aqueous [Au(NH₃)₂(OH)(H₂O)]²⁺ ion, square planar, singlet
functional: B3LYP-D4/C-PCM with no outer waters
O-H bond distance (most positive H): 0.977 Å
vibrational zero-point energy: 309.9 kJ mol⁻¹
coordination number of Au: 4

aqueous [TiO(C2H4NO2)(OH)2(H2O)]⁻, distorted octahedral, singlet, ligand bound by 1 amine N and 1 carboxyl O; ligand, in any protonation state: glycinate
functional: B3LYP-D4/C-PCM with no outer waters
O-H bond distance (most positive H): 0.970 Å
vibrational zero-point energy: 320.0 kJ mol⁻¹
coordination number of Ti: 6

[WO₂(HPO₄)(OH)(H₂O)₂]⁻(aq), distorted octahedral, singlet, ligand bound by 1 phosphoryl O, protonated at phosphoryl O; ligand, in any protonation state: phosphate
functional: B3LYP-D4/C-PCM with no outer waters
O-H bond distance (most positive H): 0.973 Å
vibrational zero-point energy: 256.4 kJ mol⁻¹
coordination number of W: 6

aqueous-phase [Fe(C₂H₆O₇P₂)(OH)(H₂O)₃], octahedral, sextet, ligand bound by 2 phosphoryl O, protonated at alcohol O and phosphoryl O ×2; ligand, in any protonation state: 1-hydroxyethane-1,1-diphosphonate
functional: B3LYP-D4/C-PCM with no outer waters
O-H bond distance (most positive H): 0.974 Å
vibrational zero-point energy: 515.9 kJ mol⁻¹
coordination number of Fe: 6